First-principles data

r²SCAN predicts that WVGeSi3 (Amm2) has an average volume per atom of 13.5 Å3/atom.

bond-order (force field) gives Cd4 Se1 Te3 (#215) an average volume per atom of 32.3 Å3/atom.

HSE06+D3(BJ) gives As1 P3 (#164) (remark: doubtful: it relaxed to a cell whose proportions differ from the given one's by over 8%) an average volume per atom of 18.9 Å3/atom.

r²SCAN predicts that Pt1 Si1 Ti1 (#216) has an average volume per atom of 16.9 Å3/atom.